Simulation summary

DLPNO-CCSD(T)/CBS//B3LYP-D4 plus ωB97M-V/SMD solvation with no outer waters and a literature proton hydration energy run on dissociation C2H5NO2 ⇌ C2H4NO2⁻ + H⁺ in water, ligand, in any protonation state: acetohydroxamate (remark: the same calculation in ωB97M-V/SMD missed its lab check; the method's mean absolute error on like measurements is 3.2 log units) finished: acid ionization constant (pK_a) at 25 °C = 15.6
ωB97M-V/C-PCM//B3LYP-D4 with no outer waters and a literature proton hydration energy run on deprotonation of [Zr(C2O4)(OH)2(H2O)3] in water to give [Zr(C2O4)(OH)3(H2O)]⁻, H2O and H⁺, ligand, in any protonation state: oxalate (remark: the same calculation in ωB97M-V/SMD missed its lab check) finished: acid ionization constant (pK_a) at 25 °C = 0.2
DLPNO-CCSD(T)/CBS//B3LYP-D4 plus ωB97M-V/SMD solvation with no outer waters and a literature proton hydration energy run on aqueous dissociation ([Zn(C3H4N2)(H2O)5]^2+ = [Zn(C3H4N2)(OH)(H2O)3]^+ + H2O + H^+), ligand, in any protonation state: pyrazole (remark: the same calculation in ωB97M-V/SMD missed its lab check; the method's mean absolute error on like measurements is 4.4 log units) finished: acid ionization constant (pK_a) at 25 °C = 6.9
DLPNO-CCSD(T)/CBS//B3LYP-D4 plus ωB97M-V/SMD solvation with no outer waters and a literature proton hydration energy run on aqueous acid–base equilibrium C7H7N2⁺ ⇌ H⁺ + C7H6N2, ligand, in any protonation state: benzimidazole (remark: the same calculation in ωB97M-V/SMD missed its lab check; the method's mean absolute error on like measurements is 3.2 log units) finished: acid ionization constant (pK_a) at 25 °C = 3.8
r2SCAN-D4/SMD//B3LYP-D4 with no outer waters and a literature proton hydration energy run on dissociation of [Mn(OH)(H2O)5]⁺ into [Mn(OH)2(H2O)3], H2O and H⁺ in water (remark: the same calculation in ωB97M-V/SMD missed its lab check; the method's mean absolute error on like measurements is 4.0 log units) finished: acid ionization constant (pK_a) at 25 °C = 11.7
r2SCAN-D4/SMD//B3LYP-D4 with 12 explicit outer waters run on deprotonation of [MoO2(H2O)4]²⁺ in water to give [MoO2(OH)(H2O)3]⁺ and H⁺ (remark: the same calculation in ωB97M-V/SMD missed its lab check; the method's mean absolute error on like measurements is 2.6 log units) finished: acid ionization constant (pK_a) at 25 °C = -4.5
r2SCAN-D4/SMD//B3LYP-D4 with 12 explicit outer waters run on aqueous-phase deprotonation [Co(NH3)3(H2O)3]²⁺ → [Co(NH3)3(OH)]⁺ + H⁺ + 2 H2O (remark: the same calculation in ωB97M-V/SMD missed its lab check; the method's mean absolute error on like measurements is 2.6 log units) finished: acid ionization constant (pK_a) at 25 °C = 9.6
r2SCAN-D4/SMD//B3LYP-D4 with 12 explicit outer waters run on aqueous dissociation ([Hf(OH)2(H2O)6]^2+ = [Hf(OH)3(H2O)4]^+ + H2O + H^+) (remark: the same calculation in ωB97M-V/SMD missed its lab check; the method's mean absolute error on like measurements is 2.6 log units) finished: acid ionization constant (pK_a) at 25 °C = 0.4